Ba2LaO6Zr (C2/m, monoclinic), -2.4% uniaxial strain along [010], other dimensions held by optB88-vdW => density of states N(E) averaged over approximately EF ± 0.2 eV 1.012 states/eV per atom
Cd2PbS3 (Imm2, orthorhombic), +4.5% uniaxial strain along [001] by hybrid DFT (HSE06) => computed smallest valence-to-conduction band gap at the same k-point 2.651 eV
Ag2K2S4Th (C2/m, monoclinic), +0.8% uniaxial strain along [100] by SevenNet-0 (machine-learned potential) => mean atomic volume 25.9 A^3/atom
NiRu2 (P-3m1, trigonal), +2.4% biaxial strain in the (0001) plane, other dimensions held by DFT-LDA => computed bandgap energy 0.00 eV
AgMo5NbPt (Pmm2, orthorhombic) by DFT (PBEsol) => mean atomic volume 15.6 A^3/atom
BSi2P (I-42d) by DFT (PBEsol) (remark: doubtful: the gap is so narrow that the bands may be inverted) => average electron effective mass 0.29 m_0
CHf2Sb (R-3m, rhombohedral) by DFT (r2SCAN) => mean atomic volume 17.6 A^3/atom
AlCo5 (Amm2, orthorhombic) by hybrid DFT (HSE06) (remark: doubtful: it relaxed to a cell whose proportions differ from the given one's by over 8%) => mean atomic volume 12.3 A^3/atom